Calculated properties

With DFT-r2SCAN, we obtain for Pd substituting for Ru in RuCo3GeSi3 (space group R3) (1 in 4) a M<sub>tot</sub> per cell of 5.695 μ_B and a largest on-site spin moment of 0.798 μ_B.

With DFT-PBE, we obtain for the neutral Sr vacancy in Sr<sub>2</sub>GaSbO<sub>6</sub> (space group No. 127) (40 atoms per supercell) (remark: doubtful: the moment doesn't fit the electron count, so bands are partly filled on this k-mesh) a M<sub>tot</sub> per cell of 1.481 μ_B and a largest on-site spin moment of 0.160 μ_B.

Calculations on a F substitutional on O (site 1 of 3) in HfTi<sub>3</sub>O<sub>8</sub> (space group No. 21) (1 out of 24) with PBE+U (remark: doubtful) yield a M<sub>tot</sub> per cell of 0.000 μ_B and a largest on-site spin moment of 0.001 μ_B.

Calculations on substitutional H on the O site (HO) in RbSO2F (rubidium fluorosulfite) (space group P21/m) (12.5% H) with DFT-PBEsol yield a M<sub>tot</sub> per cell of 1 μ_B and a largest on-site spin moment of 0.189 μ_B.